Simulation summary

* MAX-phase Ti<sub>2</sub>AlN(10-10)/tetragonal SnO<sub>2</sub>(101), coincidence cell 3: r2SCAN+rVV10 shortest interfacial contact distance 1.78 angstrom, potential step due to the interface dipole -1.52 eV
* zinc-blende ZnTe(110)/cubic BaZrO<sub>3</sub>(110): r2SCAN+rVV10 work per unit area to separate the interface into two free surfaces 1.06 J m-2, shortest interfacial contact distance 1.96 angstrom, potential step due to the interface dipole 1.54 eV